Calculated properties

Formula & Symmetry & System & Functional & Remark & γ$_{surf}$ [J m⁻²] \\
\hline
La$_{3}$HfSb$_{5}$ & P6$_{3}$/mcm & (10$\bar{1}$0) facet & r2SCAN & - & 0.57 \\
YMoO3 & Pnma & (001) surface & r²SCAN+U & - & 1.70 \\
TaBr$_{4}$Cl & P$\bar{1}$ & (01$\bar{1}$) facet & r2SCAN & - & 0.03 \\
Hf2Se3 & Cc & (001) surface & r2SCAN & - & 0.70 \\
Ca$_{3}$ZnO & Cmcm & (111) facet & r2SCAN & - & 0.55 \\
beta-lutetium borate & - & (01$\bar{1}$2) facet & r2SCAN & - & 1.15 \\
RbInTe2 & I4/mcm & (110) surface & r²SCAN+rVV10 & may be polar & 0.76 \\
Na$_{4}$Si$_{23}$ & Pm$\bar{3}$n & (110) facet & r2SCAN & - & 0.87 \\
Heusler Rh2MnSn & Fm-3m & (111) surface & r2SCAN & - & 1.80 \\
Sc$_{3}$Hf$_{2}$Sb$_{3}$ & P6$_{3}$/mcm & (10$\bar{1}$2) facet & r²SCAN+rVV10 & - & 1.50 \\
CaCd$_{2}$ZnSe$_{4}$ & I$\bar{4}$ & (110) facet & r²SCAN+rVV10 & - & 0.50 \\
HfAs$_{2}$ (hafnium diarsenide) & Pnma & (101) facet & r²SCAN+rVV10 & - & 1.36 \\
orthorhombic perovskite TmRhO$_{3}$ & - & (111) facet & r²SCAN+rVV10 & may be polar & 2.34 \\
Cu$_{2}$CdGeTeS$_{3}$ & Cm & (001) facet & r2SCAN & may be polar & 0.80 \\
LiPd6In8 & Pm-3m & (110) surface & r2SCAN & - & 0.77 \\
Y$_{2}$Fe$_{12}$Co$_{5}$ & R$\bar{3}$m & (10$\bar{1}$1) facet & r2SCAN & - & 2.02 \\
BeSiAsP & Cc & (20$\bar{1}$) facet & r²SCAN+rVV10 & - & 1.25 \\
cubic boron phosphide & - & (331) facet & r²SCAN+rVV10 & may be polar & 2.64 \\
KNbO3 & Pm-3m & (110) surface & r2SCAN & - & 1.08 \\
Fe$_{2}$Co$_{3}$Si & P$\bar{3}$m1 & (10$\bar{1}$2) facet & r2SCAN & - & 2.41 \\
HfTiN & P3m1 & (01$\bar{1}$2) facet & PBEsol & - & 2.14 \\
TiCu$_{5}$ & F$\bar{4}$3m & (210) facet & r2SCAN & - & 1.82 \\
Zn$_{3}$TeSe$_{2}$ & Cc & (010) facet & r2SCAN & - & 0.34 \\
stannite Ag2CdGeSe4 & I-42m & (001) surface & r2SCAN & - & 0.23 \\